When an interstitial Mo atom in corundum (alumina) (charge +2, spin 1, about S6 symmetry, nucleus: O with 4 Al at 1.87 to 1.97 Å, 4.25 Å from the atom with the most spin, mean of 6 alike) is calculated with r2SCAN on HSE06 geometries, the quadrupole coupling eQVzz/h of ¹⁷O is 2.14 MHz and the net spin on the atom (in its Voronoi cell) is 0.002 electrons.
When substitutional Si on the Hf site adjacent to substitutional W on the Hf site in monoclinic hafnium oxide (space group P2₁/c, no. 14) (charge -2, spin 1, about C1 symmetry, nucleus: O with 3 Hf at 2.04 to 2.15 Å, 2.76 Å from the atom with the most spin) is calculated with r2SCAN on HSE06 geometries (remark: may be spin-contaminated), the quadrupole coupling eQVzz/h of ¹⁷O is 1.81 MHz and the net spin on the atom (in its Voronoi cell) is 0.054 electrons.
When substitutional Sc on the Zr site adjacent to an interstitial H atom in baddeleyite (zirconia) (charge +1, spin 1/2, about C1 symmetry, nucleus: O with 3 Zr at 2.02 to 2.24 Å, 2.77 Å from the atom with the most spin) is calculated with r2SCAN on HSE06 geometries (remark: a lower, rearranged state exists), the quadrupole coupling eQVzz/h of ¹⁷O is -0.98 MHz and the net spin on the atom (in its Voronoi cell) is 0.064 electrons.
When substitutional Hf on the Ge site adjacent to substitutional N on the O site in alpha-quartz germanium dioxide (space group P3₁21, no. 152) (charge +1, spin 1, about C1 symmetry, nucleus: O with 2 Ge at 1.73 to 1.74 Å, 2.7 Å from the atom with the most spin) is calculated with r2SCAN on HSE06 geometries, the quadrupole coupling eQVzz/h of ¹⁷O is -7.29 MHz and the net spin on the atom (in its Voronoi cell) is 0.029 electrons.
When substitutional Mg on the Si site adjacent to an interstitial Cu atom in low quartz (silica) (charge +2, spin 3/2, about C1 symmetry, nucleus: O with 1 Si at 1.62 Å, 1 Mg at 1.91 Å and 1 Cu at 1.92 Å, 3.24 Å from the atom with the most spin) is calculated with r2SCAN on HSE06 geometries (remark: the sign means little, as η is near 1), the quadrupole coupling eQVzz/h of ¹⁷O is -4.32 MHz.
We ran r2SCAN on HSE06 geometries on substitutional Li on the Ga site adjacent to substitutional N on the O site in beta-gallium oxide (space group C2/m, no. 12) (charge +2, spin 1/2, on the Ga site with 4 O at a mean 1.84 Å and the O site with 3 Ga at a mean 1.87 Å, about C1 symmetry, nucleus: O with 4 Ga at 1.88 to 2.10 Å, 3.63 Å from the atom with the most spin) and found that its quadrupole coupling eQVzz/h of ¹⁷O is -2.41 MHz and its net spin on the atom (in its Voronoi cell) is 0.008 electrons.
We ran HSE06 hybrid DFT on substitutional N on the O site adjacent to a Mg-site vacancy in magnesium oxide (charge -1, spin 1, about C2v symmetry, nucleus: O with 6 Mg at 2.09 to 2.11 Å, 3.01 Å from the atom with the most spin, mean of 2 alike) (remark: the sign means little, as η is near 1) and found that its quadrupole coupling eQVzz/h of ¹⁷O is -0.31 MHz and its field-gradient asymmetry η is 0.91.